First-principles data

formula, symmetry, case, method, remark, result
cubic ZrN (zirconium mononitride), Fm-3m, "substitutional Ru impurity at the N site, element-rich limits at μ_i = μ_i(pure element) or where a vacancy formation energy reaches zero, other compounds neglected", RPBE on r2SCAN geometries, not checked against measurements, "E_sol(Ru), Zr-rich, μ_Ru = E_bulk(Ru) 3.66 eV; E_sol(Ru), N-rich, μ_Ru = E_bulk(Ru) 5.63 eV"
trigonal W2C (tungsten semicarbide), P-31m, "substitutional Cu impurity at the C site, most stable of the symmetry-inequivalent sites, chemical-potential limits from the pure elements or the onset of spontaneous vacancies, other compounds neglected", PBEsol on r2SCAN geometries, not checked against measurements, "E_sol(Cu), W-rich, μ_Cu = E_bulk(Cu) 3.41 eV; E_sol(Cu), C-rich, μ_Cu = E_bulk(Cu) 3.62 eV"
tetragonal TiAlN2, I41/amd, "substitutional Si impurity at the Al site, chemically ordered alloy", optB86b-vdW on r2SCAN geometries, not checked against measurements, "Si impurity formation energy, referenced to bulk Si and bulk Al 2.29 eV"
Mo_i in a-SiN:H ([H] = 20 at.%), -, "charge state 0, ground-state site in each structural model, averaged over models", DD-PBE0 on r2SCAN geometries, not checked against measurements; the glass is a bond-switching model; the glass settled further in some cells; this method may prefer other sites, solution energy relative to an isolated Mo atom -2.27 eV
cubic Al3Sc (scandium trialuminide), Pm-3m, "C at a vacancy trap on the Sc sublattice, C with 4 Al and 1 Sc neighbors, including vacancy formation, C and Sc chemical potentials from diamond and pure Sc", RPBE on rescaled r2SCAN geometries, not checked against measurements; a site further from the vacancy may bind it more, energy of solution ΔE_sol (ZPE not included) 3.30 eV
sodium interstitial in amorphous Na2Si2O5, -, "+1 charge state, Fermi level at the middle of the gap, averaged over supercells using the most stable site in each", HSE06 on r2SCAN geometries, not checked against measurements; a learned potential made the glass, solution energy relative to an isolated Na atom -2.54 eV
Si32C16O48H32 model of organosilicate glass (SiCOH) in which one bridge in four is CH2, -, "one CO2 molecule, guest in the most stable position of one cell, its centre 2.7 Å from the nearest atom of the empty glass, nearest guest–host pair O–H at 2.53 Å", rev-vdW-DF2 on r2SCAN+rVV10 geometries, not checked against measurements; the glass is a bond-switching model, "ΔE_sol (free gas → dissolved state, negative if exothermic) -0.36 eV"
tetragonal Ta4N5, I4/m, "substitutional Co impurity at the N site, most stable of the symmetry-inequivalent sites, chemical-potential limits from the pure elements or the onset of spontaneous vacancies, other compounds neglected", RPBE on r2SCAN geometries, not checked against measurements, "E_sol(Co), Ta-rich, μ_Co = E_bulk(Co) 1.18 eV; E_sol(Co), N-rich, μ_Co = E_bulk(Co) 2.60 eV"
hexagonal Ti5Si3 (pentatitanium trisilicide), P63/mcm, "substitutional Li impurity at the Ti site, energetically preferred site among the inequivalent ones", RPBE on r2SCAN geometries, not checked against measurements, "Li impurity formation energy, referenced to bulk Li and bulk Ti 1.41 eV"
rhodium interstitial in amorphous Si3N4, -, "charge state 0, ground-state site in each structural model, averaged over models", HSE06 on r2SCAN geometries, not checked against measurements; a learned potential made the glass; the guest binds to a flaw of the glass in some cells, solution energy relative to an isolated Rh atom -3.20 eV
organosilica glass (SiCOH) with Si:CH3 = 3:1 (model composition Si30C10O55H30), -, "one HF molecule, guest in the most stable position of one cell, its centre 2.45 Å from the nearest atom of the empty glass, nearest guest–host pair H–O at 1.64 Å", PBE0-D3(BJ) on r2SCAN+rVV10 geometries, not checked against measurements; the glass is a bond-switching model, "ΔE_sol (free gas → dissolved state, negative if exothermic) -0.43 eV"
phosphosilicate glass with one P to eight Si (modelled as Si32P4O74), -, "one triplet O2 molecule, at one cell's lowest site, centred 3.09 Å from the nearest atom of the undisturbed glass, closest contact O to O 3.09 Å", r2SCAN on r2SCAN+rVV10 geometries, not checked against measurements; the glass is a bond-switching model; the search can miss sites where the gas takes an electron or reacts, "ΔE_sol (free gas → dissolved state, negative if exothermic) -0.10 eV"